Calculated properties

Task: estimate the PBE0-D3(BJ)//ωB97X-D3(BJ) result for the gas-phase dissociative ionization e⁻ + Ge(hmds)(OH) → Ge(OH)⁺ + hmds + 2 e⁻ (hmds: bis(trimethylsilyl)amido) (remark: not checked against measurements).
Answer: thermochemical threshold energy at 0 K 10.72 eV

Task: estimate the r2SCAN-D4//ωB97X-D3(BJ) result for the gas-phase ion-pair formation e⁻ + Y(NH2)(NMe2)2 → Y(NMe2)2⁺ + NH2⁻ + e⁻ (remark: not checked against measurements).
Answer: thermochemical threshold energy at 0 K 8.53 eV

Task: estimate the PBE0-D3(BJ)//ωB97X-D3(BJ) result for the gas-phase dissociative ionization e⁻ + Ru(CO)2(tBu-dad) → Ru(CO)(tBu-dad) + CO⁺ + 2 e⁻ (tBu-dad: 1,4-di-tert-butyl-1,4-diazabutadiene) (remark: not checked against measurements; a ground state's spin is unsure).
Answer: thermochemical threshold energy at 0 K 16.03 eV

Task: estimate the r2SCAN-D4//ωB97X-D3(BJ) result for the gas-phase dissociative electron attachment e⁻ + Hf(NHMe)(NMe2)3 → Hf(NHMe)(NMe2)2 + NMe2⁻ (remark: not checked against measurements).
Answer: thermochemical threshold energy at 0 K 3.40 eV

Q: What does ωB97M-V//ωB97X-D3(BJ) give for the gas-phase dissociative ionization e⁻ + Mg(NHMe)(NEtMe) → Mg(NEtMe)⁺ (rearranged) + NHMe + 2 e⁻ (remark: not checked against measurements)?
A: The thermochemical threshold energy at 0 K is 9.78 eV.

Task: estimate the B2GP-PLYP-D3(BJ)//ωB97X-D3(BJ) result for the gas-phase dissociative electron attachment e⁻ + Pt(MeCp)HMe2 → PtHMe2 + MeCp⁻ (remark: not checked against measurements).
Answer: thermochemical threshold energy at 0 K 1.98 eV